We ran HSE06 hybrid DFT on a near-interface Si dangling bond with one Si–Si and two Si–O back bonds in a stack of SiO2 on Si0.75Ge0.25(110) coherently strained to Si (1.4 Å into the amorphous SiO2 from interface 1, total charge 0, reaction: Si-H + NH3 → Si-NH2 + H2) (remark: one path at one site in one model; an end point may not be fully relaxed; not checked against measurements) and found that its E_final − [E(isolated neutral passivated site) + E(NH3, gas)] is 0.48 eV.

We ran HISS on a •Si≡O_3 centre near the Si(001)/SiO2 interface (model 3) (3.6 Å into the amorphous SiO2 from interface 2, total charge 0, reaction: Si-H + NH3 → Si-NH2 + H2) (remark: one path at one site in one model; an end point may not be fully relaxed; the products have a lower arrangement; not checked against measurements) and found that its E_final − [E(isolated neutral passivated site) + E(NH3, gas)] is -0.10 eV.